{"formula": "gaseous Te(vinyl)2⁺", "case": "doublet, cation of: divinyltellurium", "xc": "ωB97X-D3(BJ)", "Te-C distance (center to ligand) [Å]": 2.044, "C-Te-C angle [degrees]": 98}
{"formula": "gaseous Te(iPr)2", "case": "name: diisopropyltellurium", "xc": "ωB97X-D3(BJ)", "Te-C distance (center to ligand) [Å]": 2.142, "C-Te-C angle [degrees]": 98}
{"formula": "gaseous Te(tBu)Cl", "xc": "PBE0-D3(BJ)", "Te-C distance (centre to ligand) [Å]": 2.180, "Te-Cl distance (centre to ligand) [Å]": 2.341, "intrinsic atomic orbital charge on the central Te [e]": 0.38, "Bader charge on the central Te [e]": 0.58}
{"formula": "gaseous Te(tBu)⁺", "case": "triplet, cation of: (tert-butyl)tellurium", "xc": "ωB97X-D3(BJ)", "Te-C distance (center to ligand) [Å]": 2.156}